HfSi2C3 (space group P63mc)
functional: PBEsol
remark: doubtful
⟨ε$_{∞}$⟩: 11.51
directionally averaged long-wavelength refractive index: 3.392